H-covered Si(001)-2×1, band of the Si-H stretch of SiH bonded to two Si (one mode per cell) at the reacting site after the step H* + H* → H2(g) (with both atoms from the first of two neighbouring top atoms that aren't dimerised (SiH-H and SiH-H); each site atom also has an outer H), 2.4 nm² cell; PBEsol (remark: the product may have lower forms); harmonic wavenumber: 2091 cm-1
SiO$_2$(101) (α-cristobalite) terminated by 2.4 OH and 2.4 trimethylsilyloxy groups per nm², band of the umbrella of CH3 bonded to Si (12 modes per cell), slab model with a cell area of 1.6 nm²; PBEsol (remark: such values missed their lab check in r2SCAN+rVV10; one of several forms of this termination); harmonic wavenumber (intensity-weighted mean): 1207 cm-1